First-principles data

Compound & Method & Remark & Activation energy (Ea) relative to the adsorbed reactant state [eV] \\
\hline
reaction Rh(C2H4)2(Cp)* → Rh(C2H4)2* + (Cp)* on Rh(100) & optB88-vdW//rev-vdW-DF2 & the same calculation in rev-vdW-DF2 missed its lab check; an adsorbate's ring lies on the surface, and has nearly left its metal; the barrier may be too low, as DFT didn't follow the whole path & 0.12 \\